DFT results

PET-OMat-S (machine-learned potential) gives Li3TaTe4 [Pm-3m] (remark: without LO-TO splitting) an ω_max(Γ) of 298 cm^-1.